First-principles data

SiOCH, modeled as methylated amorphous SiO₂ with 2.8 Si-CH₃ and 1.4 OH per nm², reaction O-[C3H9Si]* + Ru(dmpd)2 → O-Ru(dmpd)* + [C3H9Si]dmpd (Ru(dmpd)2 = bis(2,4-dimethylpentadienyl)ruthenium) at a full inhibitor layer of (dimethylamino)trimethylsilane (bound by SiMe3(NMe2) + H* → SiC3H9* + C2H7N; 0.7 per nm²), 1.45 nm² cell, gas at 10 Pa by transition-state theory on rev-vdW-DF2//r2SCAN+rVV10 (remark: not checked against measurements; from a constrained structure, not a true saddle; one patch of a glass that a learned potential made; the final products' energy is unknown; the slab may have a lower form; with estimated vibrations) → log10(r_net / s⁻¹) per site at 150 °C, competing reactions neglected -29.5, log10(r_net / s⁻¹) per site at 250 °C, competing reactions neglected -24.1, log10(r_net / s⁻¹) per site at 350 °C, competing reactions neglected -20.4
amorphous Si3N4 with 4.3 NH2 and 4.3 NH per nm², reaction Ru(tmm)(CO)3 → Ru(tmm)(CO)2* + CO (Ru(tmm)(CO)3 = tricarbonyl(trimethylenemethane)ruthenium) at a full inhibitor layer of benzotriazole (bound by benzotriazole + NH2* → C6H4N3* + NH3; 3.4 per nm²), less one molecule per cell,, 1.16 nm² cell, gas at 10 Pa by transition-state theory on r2SCAN+rVV10 (remark: not checked against measurements; an unconfirmed saddle; its edge-sharing tetrahedra may be unusually reactive; one patch of a glass that a learned potential made; the slab has a lower form; with estimated vibrations) → log10(r_net / s⁻¹) per site at 150 °C, competing reactions neglected -15.0, log10(r_net / s⁻¹) per site at 250 °C, competing reactions neglected -12.2, log10(r_net / s⁻¹) per site at 350 °C, competing reactions neglected -10.2
(2×2)-O/Ru(0001) with 1/4 ML of O at hcp sites, reaction SiMe3(NMe2) → SiMe3* + NMe2* (SiMe3(NMe2) = (dimethylamino)trimethylsilane), 1.01 nm² cell, gas at 10 Pa by transition-state theory on rev-vdW-DF2//r2SCAN+rVV10 (remark: this method missed its lab check on sticking probabilities; a higher saddle may lie on the way; with estimated vibrations) → log10(r_net / s⁻¹) per site at 150 °C, competing reactions neglected -0.3, log10(r_net / s⁻¹) per site at 250 °C, competing reactions neglected -0.9, log10(r_net / s⁻¹) per site at 350 °C, competing reactions neglected -1.2, log10(r_net / s⁻¹) per site at 450 °C, competing reactions neglected -1.6
clean W(110), reaction HfCp(NMe2)3 → Hf(C5H5)(NMe2)2* + NMe2* (HfCp(NMe2)3 = (cyclopentadienyl)tris(dimethylamido)hafnium) at a full inhibitor layer of trimethylamine (bound by NMe3 → C3H8N* + ½ H2; 3.4 per nm²), 1.48 nm² cell, gas at 10 Pa by transition-state theory on rev-vdW-DF2//r2SCAN+rVV10 (remark: not checked against measurements; from a constrained structure, not a true saddle; the final products' energy is unknown; with estimated vibrations) → log10(r_net / s⁻¹) per site at 150 °C, competing reactions neglected -47.2, log10(r_net / s⁻¹) per site at 250 °C, competing reactions neglected -39.5, log10(r_net / s⁻¹) per site at 350 °C, competing reactions neglected -34.3
a-HfO₂ with an OH site density of 6.7 sites/nm², reaction O-H* + HfCl4 → O-HfCl3* + HCl at a full inhibitor layer of benzenethiol (bound by PhSH + OH* → C6H5S* + H2O; 4.2 per nm²), 1.19 nm² cell, gas at 10 Pa by transition-state theory on optB88-vdW//r2SCAN+rVV10 (remark: not checked against measurements; from a constrained structure, not a true saddle; one patch of a glass that a learned potential made; other bonds change too; with estimated vibrations) → log10(r_net / s⁻¹) per site at 150 °C, competing reactions neglected -16.3, log10(r_net / s⁻¹) per site at 250 °C, competing reactions neglected -13.4, log10(r_net / s⁻¹) per site at 350 °C, competing reactions neglected -11.4
pristine TiN(100), reaction [C2H2N3]* + Ru(EtCp)2 → EtCp* + [C2H2N3]Ru(EtCp)* (Ru(EtCp)2 = bis(ethylcyclopentadienyl)ruthenium) at a full inhibitor layer of 1,2,4-triazole (bound by triazole → C2H2N3* + ½ H2; 5.6 per nm²), less one molecule per cell,, 1.78 nm² cell, gas at 10 Pa by transition-state theory on optB88-vdW//r2SCAN+rVV10 (remark: not checked against measurements; a lower path may exist; from a constrained structure, not a true saddle; the final products' energy is unknown; with estimated vibrations) → log10(r_net / s⁻¹) per site at 150 °C, competing reactions neglected -55.5, log10(r_net / s⁻¹) per site at 250 °C, competing reactions neglected -45.1, log10(r_net / s⁻¹) per site at 350 °C, competing reactions neglected -38.0
a-Al₂O₃ with an OH site density of 7.2 sites/nm², reaction Mo(CO)6 → Mo(CO)5* + CO at a full inhibitor layer of iodoethane (bound by EtI + H* → C2H5* + HI; 4.5 per nm²), 1.11 nm² cell, gas at 10 Pa by transition-state theory on r2SCAN+rVV10 (remark: not checked against measurements; no saddle was found; one patch of a glass that a learned potential made; the products lie above the transition state; the slab has a lower form; with estimated vibrations) → log10(r_net / s⁻¹) per site at 150 °C, competing reactions neglected -18.3, log10(r_net / s⁻¹) per site at 250 °C, competing reactions neglected -14.8, log10(r_net / s⁻¹) per site at 350 °C, competing reactions neglected -12.4